Calculated properties

1. 8H-ZnS (P6$_{3}$mc), at 300 kelvin: DFT-r2SCAN median phonon mean free path for heat conduction 330 nm, median heat-carrier speed 2.7 km/s, median lifetime of heat-carrying phonons 120 ps
2. Cu2CdSnTe3S (Cm): HSE06 with spin–orbit coupling Seebeck coefficient α (undoped, direction of maximum σ, T = 300 K) -274 uV/K, Seebeck coefficient α (undoped, direction of maximum σ, T = 600 K) -207 uV/K, Seebeck coefficient α (undoped, direction of maximum σ, T = 900 K) -146 uV/K, zero-doping Seebeck coefficient at 300 K in the second most conductive principal direction -464 uV/K, zero-doping Seebeck coefficient at 600 K in the second most conductive principal direction -224 uV/K, zero-doping Seebeck coefficient at 900 K in the second most conductive principal direction -141 uV/K